First-principles data

Formula & Space group & Case & Theory & Remark & E_vac − EF [eV] \\
\hline
Mg₂Pt intermetallic & #140 & (1 0 1) slab, 18.9 Å slab & r²SCAN+SOC & - & 3.90 \\
WAl intermetallic & - & (001) film, approx. thickness: 12 Å, orientation: {100} (parent cubic basis), substitution: Si for outermost Al & HSE06 & - & 4.36 \\
WSi₂C₃ & #44 & (0 1 0) slab, 14.3 Å slab & HISS & - & 5.48 \\
Nb4GeSe8 & F-43m & (001) surface, 15.6 Å film & HSE12 & - & 4.68 \\
iron chromium selenide (FeCr₂Se₄) & #12 & (0 1 0) slab, 7.2 Å slab & r2SCAN & - & 5.16 \\
MgScNi intermetallic & #123 & (1 1 0) slab, 4.5 Å slab & r2SCAN & - & 3.54 \\
B2 YAl & - & (1 1 0) slab, 12.6 Å slab & HSEsol & - & 3.55 \\
InGaSeTe & - & I_Se center in a sheet, substituted fraction x = 1/9 & PBEsol & doubtful & 4.24 \\
La3Ir3Ga2 & Cmcm & (010) surface, 11.8 Å film & HSE12s & - & 2.91 \\
Y2ZnIn & P4/mmm & (110) surface, 5.1 Å film & r²SCAN+SOC & - & 3.51 \\
strontium nickel germanide (SrNiGe₂) & #166 & (11-20) slab, 6.0 Å slab & PBEsol & - & 3.43 \\
Ni₃Cu₄ intermetallic & #12 & (0 0 1) slab, 15.6 Å slab & r2SCAN & - & 4.38 \\
Sc₂Pd₂Sn intermetallic & #127 & (1 0 0) slab, 3.7 Å slab & MS1 & - & 4.00 \\
Zr₃Ir₂NiZnAl₂ & #38 & (0 1 0) slab, 12.2 Å slab & PBEsol & - & 4.14 \\
Pt₂AuZn₃ intermetallic & #123 & (1 1 0) slab, 6.0 Å slab & PBEsol & - & 4.85 \\
TaPd₂ intermetallic & #139 & (0 0 1) slab, 4.2 Å slab & LDA & - & 5.39 \\
magnesium hafnium nitride (MgHf₃N) & #63 & (1 1 0) slab, 12.5 Å slab & BEEF-vdW & - & 3.48 \\
La2AsSb & - & (110) film, about 9 Å thick ({100} on the underlying cubic axes), with Lu for the outermost La & PBEsol & doubtful & 4.38 \\
titanium vanadium carbide (TiVC₂) & - & (11-20) film, around 7 Å in thickness, indices relative to the ordered structure's axes & PBEsol & - & 3.93 \\
Ir₃Al₄ intermetallic & #166 & (0001) slab, 20.2 Å slab & HSE06 & - & 4.57 \\
titanium nickel phosphide (TiNiP) & #62 & (0 0 1) slab, 3.4 Å slab & WC & - & 3.28 \\
Fe₅Co₃ intermetallic & #139 & (1 0 0) slab, 5.9 Å slab & HISS & doubtful: the cells may be in different spin or electronic states, so their differences needn't come from the stated change & 4.62 \\
Sc₄AsTe₄ & #12 & (0 1 0) slab, 8.0 Å slab & PBEsol & - & 4.11 \\
yttrium scandium nitride (YSc₂N) & #166 & (11-20) slab, 4.9 Å slab & LDA & - & 2.43 \\
CaPtAl4 & Cmcm & (110) surface, 12.1 Å film & r2SCAN & doubtful: the cells may differ in a second way, such as a distortion that only some of them made, so their differences needn't come from the stated change & 3.61 \\
Ca₂AuGa intermetallic & #38 & (0 1 0) slab, 4.1 Å slab & r2SCAN & - & 2.36 \\
calcium vanadium boride (CaVB₄) & #191 & (11-20) slab, 6.1 Å slab & r2SCAN & - & 3.57 \\
TiMo intermetallic & #59 & (0 1 0) slab, 6.7 Å slab & r2SCAN & - & 4.59 \\
Hf2TaS4Se2 & C2/m & sheet, 2 layers & vdW-DF-cx & - & 5.27 \\
Sc3Ru3BP2 & P-62m & (10-10) surface, 22.6 Å film & HSE06 & - & 3.54 \\
Sc₅GeTe₄ & #87 & (1 1 0) slab, 12.9 Å slab & optPBE-vdW & - & 3.53 \\
calcium nickel germanide (Ca₂Ni₂Ge) & - & (100) film, roughly 9 angstroms thick, using the ordered phase's crystallographic axes, outermost calcium atoms replaced by lithium & PBEsol & - & 3.54 \\